DFT results

When the Lu2Hf2ZrC2N3 (001) surface in I4/mmm, #139 (slab: large) is calculated with r²SCAN, the r²SCAN adsorption energy of CO is -1.08 eV. When LiMg4InS6 in C2/m, #12 is calculated with HSE, the computed smallest valence-to-conduction band separation at the same k-point is 3.02 eV, the computed energy gap including spin-orbit interaction is 2.93 eV, the theoretical density is 3.18 g/cm^3 and the decomposition energy (negative if stable) is 37 meV per atom. We ran r2SCAN+D4 on the ZrAs3 (001) surface in Pnma, #62 and found that its work function is 5.12 eV. When chalcopyrite BeSnP2 is calculated with r2SCAN+rVV10, the theoretical density is 3.99 g/cm^3, the decomposition energy (negative if stable) is 0 meV per atom and the atomisation energy per atom is 3.91 eV per atom. When Mg6VO8 in Fm-3m, #225 is calculated with r2SCAN+U (remark: the magnetic order is undecided), the largest site-resolved magnetic moment is 0.80 Bohr magnetons, the saturation magnetic polarisation Js is 0.08 T and the energy advantage of parallel spin alignment over the best alternative arrangement is 0.0 meV per magnetic atom. When BeInAl2AsTeSe3 in P1 is calculated with r²SCAN, the theoretical density is 4.52 g/cm^3, the decomposition energy (negative if stable) is 51 meV per atom and the atomisation energy per atom is 3.64 eV per atom. When Tl2LaCl5 in Pnma, #62 is calculated with r2SCAN+rVV10, the net spin moment is 0.00 μB per atom. We ran r²SCAN on the RaPdSi (100) surface in P213, #198 and found that its work function is 2.75 eV.